Computed values

Zn3SbI3 (Pm, monoclinic)
functional: SG4
hole conductivity effective mass (directional harmonic mean): 0.229 m_e

trirutile ZnTa2O6
functional: r²SCAN
hole conductivity effective mass (directional harmonic mean): 1.881 m_e
optical transition energy (median): 7.209 eV

CdI2-type SnSe2
functional: r2SCAN+rVV10
hole conductivity effective mass (directional harmonic mean): 0.925 m_e

Rb2AlGaS4 (C2, monoclinic)
functional: PBEsol
remark: doubtful: the cell may not be fully relaxed
hole conductivity effective mass (directional harmonic mean): 2.033 m_e

C8H10P2 (P21/c, monoclinic), at 4 GPa
functional: rVV10
remark: doubtful
hole conductivity effective mass (directional harmonic mean): 2.247 m_e

BaZnO2 (P3121, trigonal)
functional: r²SCAN
hole conductivity effective mass (directional harmonic mean): 2.080 m_e

RbKCl2F12 (R-3), +2% biaxial strain in the (11-20) plane, other dimensions held
functional: PBEsol
remark: doubtful
hole conductivity effective mass (directional harmonic mean): 5.114 m_e

PbC2O4 (C2/c, monoclinic), (010) plane strained biaxially by +0.8%
functional: vdW-DF2
remark: doubtful
hole conductivity effective mass (directional harmonic mean): 1.661 m_e

CuNbO3 (P21/c, monoclinic)
functional: r²SCAN
remark: doubtful
hole conductivity effective mass (directional harmonic mean): 2.451 m_e

SrH2F4 (Fddd, orthorhombic)
functional: PBEsol
hole conductivity effective mass (directional harmonic mean): 4.875 m_e
Hill-averaged shear modulus G_H: 15.95 GPa
VRH-averaged elastic modulus E: 43.12 GPa
isotropic Poisson ratio (VRH): 0.352
longitudinal wave velocity of the polycrystalline aggregate: 4.677 km/s

Ge4RuP4 (P1), -0.75% uniaxial strain along [100]
functional: MVS
hole conductivity effective mass (directional harmonic mean): 0.991 m_e

La4SnPbO10 (P2/m, monoclinic), +4.5% strain along the [010] axis, no transverse cell relaxation
functional: r2SCAN+rVV10
hole conductivity effective mass (directional harmonic mean): 1.919 m_e
total energy per atom referenced to zero strain: 25.25 meV atom⁻¹
uniaxial stress (+ tensile, − compressive): 12.48 GPa

Ba2HfSe4 (I4/mmm, tetragonal)
functional: r²SCAN
hole conductivity effective mass (directional harmonic mean): 0.766 m_e

Li2HgGeS2Se2 (Fmm2, orthorhombic), (001) plane strained biaxially by +1%
functional: PBEsol
remark: doubtful
hole conductivity effective mass (directional harmonic mean): 0.483 m_e

Al5Sb3As2 (C2)
functional: TASK
hole conductivity effective mass (directional harmonic mean): 0.303 m_e

Ag2SiO3 (P212121, orthorhombic), -1.6% uniaxial strain parallel to [010]
functional: r²SCAN
hole conductivity effective mass (directional harmonic mean): 2.104 m_e
total energy per atom referenced to zero strain: 0.473 meV atom⁻¹
uniaxial stress (+ tensile, − compressive): -0.617 GPa

Ba4PbBr10 (I4/m)
functional: HSE06
remark: doubtful
hole conductivity effective mass (directional harmonic mean): 1.004 m_e

Mg2CdZnTe4 (I-42m, tetragonal), (001) plane strained biaxially by +1%
functional: PBEsol
hole conductivity effective mass (directional harmonic mean): 0.358 m_e
total energy per atom referenced to zero strain: 0.758 meV atom⁻¹
average of the two in-plane principal stresses (tension taken as positive): 0.399 GPa

C5H5ClIP (P21/m)
functional: HLE16
remark: doubtful
hole conductivity effective mass (directional harmonic mean): 2.828 m_e

SrMnTeO6 (P312)
functional: HSE06
hole conductivity effective mass (directional harmonic mean): 2.882 m_e
Hill-averaged shear modulus G_H: 55.03 GPa
VRH-averaged elastic modulus E: 141.5 GPa
single-crystal elastic constant C11: 250.4 GPa
single-crystal elastic constant C12: 104.6 GPa
single-crystal elastic constant C13: 56.19 GPa

C12H12Se4 (C2/m, monoclinic), at 4.5 GPa
functional: rVV10
remark: doubtful
hole conductivity effective mass (directional harmonic mean): 0.940 m_e

BaTa2Se2S4 (Cm, monoclinic), at 1 GPa
functional: PBEsol
hole conductivity effective mass (directional harmonic mean): 0.401 m_e

Ca2Ti2SnO8 (C2/m, monoclinic), +1.5% uniaxial strain parallel to [001]
functional: PBEsol
hole conductivity effective mass (directional harmonic mean): 2.470 m_e
total energy per atom referenced to zero strain: 1.652 meV atom⁻¹
uniaxial stress (+ tensile, − compressive): 2.783 GPa

CdZnSSe (R3m, rhombohedral), strained +2.25% in shear between [1-100] and [0001]
functional: r²SCAN
hole conductivity effective mass (directional harmonic mean): 0.374 m_e
total energy per atom referenced to zero strain: 0.632 meV atom⁻¹
shearing stress (τ): 0.384 GPa